## step in which adsorbed RuHF₄ and adsorbed H react to give adsorbed RuF₄ and adsorbed H₂ on Ru(0001)
harmonic transition-state theory on r2SCAN+rVV10//rev-vdW-DF2 results
remark: the same calculation in rev-vdW-DF2 missed its lab check on barriers; a much lower path may exist; DFT didn't follow the whole path
log10 of the forward rate constant in s⁻¹ at 200 °C, per site at unit coverages: -0.4
log10 of the forward rate constant in s⁻¹ at 300 °C, per site at unit coverages: 2.0
log10 of the forward rate constant in s⁻¹ at 400 °C, per site at unit coverages: 3.7
log10(k$_{rev}$/s⁻¹) at 300 °C, per site at unit coverages: 3.6

## reaction MoCl$_{2}$* + H* → MoCl* + HCl* on the Mo(110) surface
harmonic transition-state theory on rev-vdW-DF2 results
remark: this method missed its lab check on barriers; probably too high; only an estimate, as no saddle converged
log10 of the forward rate constant in s⁻¹ at 200 °C, per site at unit coverages: -17.3
log10 of the forward rate constant in s⁻¹ at 300 °C, per site at unit coverages: -11.4
log10 of the forward rate constant in s⁻¹ at 400 °C, per site at unit coverages: -7.3
log10(k$_{rev}$/s⁻¹) at 300 °C, per site at unit coverages: 9.0

## Rh(CH$_{2}$CHCH$_{2}$)$_{3}$* → Rh(CH$_{2}$CHCH$_{2}$)$_{2}$* + CH$_{2}$CHCH$_{2}$* on Rh(111)
harmonic transition-state theory on r2SCAN+rVV10//rev-vdW-DF2 results
remark: the same calculation in rev-vdW-DF2 missed its lab check on barriers; it probably has a faster way to split; the saddle is mainly another motion than the bond's breaking; the slab's lower magnetic state isn't used
log₁₀ of the forward rate constant k$_{f}$ (s⁻¹) at 200 °C: 8.8
log₁₀ of the forward rate constant k$_{f}$ (s⁻¹) at 300 °C: 9.5
log₁₀ of the forward rate constant k$_{f}$ (s⁻¹) at 400 °C: 10.0
log10(k$_{rev}$/s⁻¹) at 300 °C, per site at unit coverages: -15.8
log10 γ at 300 °C, γ = reaction probability per gas-surface collision: 0.0

## elementary step CHC* + * → C2* + H* on Ir(111)
harmonic transition-state theory on optB88-vdW//rev-vdW-DF2 results
remark: the same calculation in rev-vdW-DF2 missed its lab check on barriers
log₁₀ of the forward rate constant k$_{f}$ (s⁻¹) at 200 °C: -1.6
log₁₀ of the forward rate constant k$_{f}$ (s⁻¹) at 300 °C: 1.0
log₁₀ of the forward rate constant k$_{f}$ (s⁻¹) at 400 °C: 2.8
log10(k$_{rev}$/s⁻¹) at 300 °C, per site at unit coverages: 6.5